{"compound": "Cs₂LiGaHF₅", "space_group": "No. 8", "method": "PET-MAD-S 1.6 (machine-learned potential)", "polycrystalline shear wave velocity [km s⁻¹]": 1.668, "θD from the mean sound velocity [K]": 216.0}
{"compound": "Sn₃Si₂GeO₁₂", "space_group": "No. 1", "method": "MACE-MPA-0 (machine-learned potential)", "polycrystalline shear wave velocity [km s⁻¹]": 2.102, "θD from the mean sound velocity [K]": 273.7}
{"compound": "Cd₈TeSe₆S", "space_group": "No. 216", "method": "PET-OMat-S+D3(BJ) (machine-learned potential)", "polycrystalline shear wave velocity [km s⁻¹]": 1.590, "θD from the mean sound velocity [K]": 173.8}
{"compound": "Zn4Si3GeN8", "space_group": "P1", "method": "PET-MAD-S 1.6 (machine-learned potential)", "polycrystalline shear wave velocity [km s⁻¹]": 4.262, "θD from the mean sound velocity [K]": 634.4}
{"compound": "K₂SeS₂", "space_group": "No. 36", "method": "PET-MAD-S 1.6 (machine-learned potential)", "polycrystalline shear wave velocity [km s⁻¹]": 2.118, "θD from the mean sound velocity [K]": 230.2}
{"compound": "Co₁₀Ag₃Pd", "space_group": "No. 6", "method": "EAM (force field)", "polycrystalline shear wave velocity [km s⁻¹]": 2.394, "θD from the mean sound velocity [K]": 341.8}
{"compound": "CdInGaSe₄", "space_group": "No. 82", "method": "PBE", "polycrystalline shear wave velocity [km s⁻¹]": 1.796, "θD from the mean sound velocity [K]": 194.7}
{"compound": "Th2AsPTe2", "space_group": "P-4m2", "method": "r2SCAN", "polycrystalline shear wave velocity [km s⁻¹]": 2.116, "θD from the mean sound velocity [K]": 233.9}
{"compound": "Cu3AgIn3Sn", "space_group": "Pmm2", "method": "PET-OMat-S (machine-learned potential)", "polycrystalline shear wave velocity [km s⁻¹]": 1.584, "θD from the mean sound velocity [K]": 197.7}
{"compound": "Li₂AlGaO₄", "space_group": "No. 7", "method": "SevenNet-l3i5 (machine-learned potential)", "polycrystalline shear wave velocity [km s⁻¹]": 3.852, "θD from the mean sound velocity [K]": 576.2}
{"compound": "Zn₂CdHgS₄", "space_group": "No. 111", "method": "Stillinger-Weber (force field)", "polycrystalline shear wave velocity [km s⁻¹]": 2.274, "θD from the mean sound velocity [K]": 270.2}
{"compound": "L12 PdPt₃", "method": "PET-OMat-S (machine-learned potential)", "polycrystalline shear wave velocity [km s⁻¹]": 1.500, "θD from the mean sound velocity [K]": 203.1}